First-principles data

Compound & Space group & System & experiment & Functional & Electron affinity χ [eV] \\
\hline
rutile SnO$_2$ & P4$_2$/mnm, no. 136 & (110) facet, d$_{slab}$ = 6.7 Å & SnO2 (P42/mnm): electron affinity 4.8 eV & SCAN & 6.61 \\
yellow TlI & - & nanosheet, 2-layer slab & TlI (Cmcm): electron affinity 3 eV & HSE06@PBE & 2.64 \\
cristobalite SiO$_2$ & P4$_1$2$_1$2, no. 92 & (001) facet, d$_{slab}$ = 8.9 Å & SiO2 (amorphous): electron affinity 0.9 eV (298 K) & PBEsol & 3.75 \\
trigonal ZnSiN$_2$ & P3m1, no. 156 & (11-20) facet, d$_{slab}$ = 7.7 Å & - & PBE & 4.17 \\
trigonal Ga$_2$AlP$_2$As & P3m1, no. 156 & (11-20) facet, d$_{slab}$ = 3.9 Å & - & rSCAN & 3.76 \\
Si$_3$N$_4$ & - & thin (0001)-oriented layer, ~7 Å thick, outermost N replaced by Sb & - & LDA & 3.92 \\
wurtzite InP & P63mc & (11-20) surface, 8.4 Å film & InP (zincblende, F-43m): electron affinity 4.35 eV (300 K) & HSE06@PBE & 3.74 \\
rhombohedral ScZnAlO$_4$ & R3m, no. 160 & (11-20) facet, d$_{slab}$ = 4.8 Å & - & PBE & 2.53 \\